Computed values

tetragonal intermetallic RhCu₄ (space group I4/m, no. 87) / r2SCAN with the coupling to phonons / Sommerfeld coefficient γ in r2SCAN, with any correction for spin-orbit coupling: 4.61 mJ/(mol K²)
tetragonal scandium gallium sulfide Sc₈GaS₄ (space group I4/m, no. 87) / r2SCAN with the coupling to phonons / Sommerfeld coefficient γ in r2SCAN, with any correction for spin-orbit coupling: 15.56 mJ/(mol K²)
Sc4GeS3 (space group I4/mmm) / r2SCAN with the coupling to phonons / Sommerfeld coefficient γ in r2SCAN, with any correction for spin-orbit coupling: 9.08 mJ/(mol K²)
orthorhombic intermetallic Zr₂Zn₂In (space group Cmmm, no. 65) / r2SCAN with the coupling to phonons / Sommerfeld coefficient γ in r2SCAN, with any correction for spin-orbit coupling: 7.12 mJ/(mol K²)
tetragonal strontium tantalum oxide Sr₂Ta₅O₉ (space group P4/mmm, no. 123) / Eliashberg theory (on r2SCAN's linear response, with PBEsol's spin-orbit correction) / Sommerfeld coefficient γ in r2SCAN, with any correction for spin-orbit coupling: 6.16 mJ/(mol K²) / superconducting temperature by anisotropic Eliashberg theory in r2SCAN, with any correction for spin-orbit coupling: 1.2 K / electron-phonon coupling λ: 0.23 / superconducting temperature by isotropic Eliashberg theory: 0.0 K / product of λ and the phonons' mean square energy in r2SCAN, with any correction for spin-orbit coupling: 387 meV² / logarithmic mean energy of the phonons that couple in r2SCAN, with any correction for spin-orbit coupling: 29.3 meV
monoclinic intermetallic Ag₅Al₆ (space group C2/m, no. 12), spin-orbit: if heavy / r2SCAN with the coupling to phonons / Sommerfeld coefficient γ in r2SCAN, with any correction for spin-orbit coupling: 10.51 mJ/(mol K²)
Rh4GeSb3 (space group Pm) / Eliashberg theory (on r2SCAN's linear response, with PBEsol's spin-orbit correction) / Sommerfeld coefficient γ in r2SCAN, with any correction for spin-orbit coupling: 10.78 mJ/(mol K²) / superconducting temperature by anisotropic Eliashberg theory in r2SCAN, with any correction for spin-orbit coupling: 0.9 K / electron-phonon coupling λ: 0.46 / superconducting temperature by isotropic Eliashberg theory: 0.6 K / London penetration depth without defects in r2SCAN, with any correction for spin-orbit coupling: 75 nm / coherence length without defects in r2SCAN, with any correction for spin-orbit coupling: 677 nm
hexagonal tantalum vanadium germanide Ta₂V₃Ge (space group P6₃/mmc, no. 194) / Eliashberg theory (on r2SCAN's linear response, with PBEsol's spin-orbit correction) / Sommerfeld coefficient γ in r2SCAN, with any correction for spin-orbit coupling: 30.53 mJ/(mol K²) / superconducting temperature by anisotropic Eliashberg theory in r2SCAN, with any correction for spin-orbit coupling: 12.1 K / electron-phonon coupling λ: 0.99 / superconducting temperature by isotropic Eliashberg theory in r2SCAN, with any correction for spin-orbit coupling: 12.1 K / spread of the superconducting gap over the Fermi surface in r2SCAN, with any correction for spin-orbit coupling: 27 % / London penetration depth without defects in r2SCAN, with any correction for spin-orbit coupling: 95 nm
hexagonal Th₂HfB₆C₃ (space group P6/mmm, no. 191) / Eliashberg theory (on r2SCAN's linear response, with PBEsol's spin-orbit correction) / Sommerfeld coefficient γ in r2SCAN, with any correction for spin-orbit coupling: 10.38 mJ/(mol K²) / superconducting temperature by anisotropic Eliashberg theory in r2SCAN, with any correction for spin-orbit coupling: 0.5 K / electron-phonon coupling λ: 0.39 / superconducting temperature by isotropic Eliashberg theory in r2SCAN, with any correction for spin-orbit coupling: 0.4 K / London penetration depth without defects in r2SCAN, with any correction for spin-orbit coupling: 69 nm / coherence length without defects in r2SCAN, with any correction for spin-orbit coupling: 1020 nm
orthorhombic intermetallic Y₃ThBi₄ (space group Cmmm, no. 65) / Eliashberg theory (on r2SCAN's linear response, with PBEsol's spin-orbit correction) / Sommerfeld coefficient γ in r2SCAN, with any correction for spin-orbit coupling: 7.39 mJ/(mol K²) / superconducting temperature by anisotropic Eliashberg theory in r2SCAN, with any correction for spin-orbit coupling: 0.0 K / electron-phonon coupling λ: 0.19 / superconducting temperature by isotropic Eliashberg theory: 0.0 K / product of λ and the phonons' mean square energy in r2SCAN, with any correction for spin-orbit coupling: 34 meV² / logarithmic mean energy of the phonons that couple in r2SCAN, with any correction for spin-orbit coupling: 11.5 meV
tetragonal intermetallic YNbPt₆ (space group P4/mmm, no. 123) / Eliashberg theory (on r2SCAN's linear response, with PBEsol's spin-orbit correction) / Sommerfeld coefficient γ in r2SCAN, with any correction for spin-orbit coupling: 3.66 mJ/(mol K²) / superconducting temperature by anisotropic Eliashberg theory in r2SCAN, with any correction for spin-orbit coupling: 0.0 K / electron-phonon coupling λ: 0.10 / superconducting temperature by isotropic Eliashberg theory: 0.0 K / product of λ and the phonons' mean square energy in r2SCAN, with any correction for spin-orbit coupling: 28 meV² / logarithmic mean energy of the phonons that couple in r2SCAN, with any correction for spin-orbit coupling: 14.8 meV
orthorhombic niobium antimonide NbSb (space group Cmcm, no. 63) / Eliashberg theory (on r2SCAN's linear response, with PBEsol's spin-orbit correction) / Sommerfeld coefficient γ in r2SCAN, with any correction for spin-orbit coupling: 3.02 mJ/(mol K²) / superconducting temperature by anisotropic Eliashberg theory in r2SCAN, with any correction for spin-orbit coupling: 0.6 K / electron-phonon coupling λ: 0.44 / superconducting temperature by isotropic Eliashberg theory: 0.5 K / London penetration depth without defects in r2SCAN, with any correction for spin-orbit coupling: 95 nm / coherence length without defects in r2SCAN, with any correction for spin-orbit coupling: 606 nm
rhombohedral scandium titanium nitride Sc₂Ti₂N₃ (space group R3̄m, no. 166), spin-orbit: if heavy / r2SCAN with the coupling to phonons / Sommerfeld coefficient γ in r2SCAN, with any correction for spin-orbit coupling: 7.75 mJ/(mol K²)
YZr4N4 (space group C2/m), spin-orbit: if heavy / r2SCAN with the coupling to phonons / Sommerfeld coefficient γ in r2SCAN, with any correction for spin-orbit coupling: 16.38 mJ/(mol K²)
orthorhombic intermetallic Li₅CuAl₂ (space group Pbam, no. 55) / r2SCAN with the coupling to phonons / Sommerfeld coefficient γ in r2SCAN, with any correction for spin-orbit coupling: 9.40 mJ/(mol K²)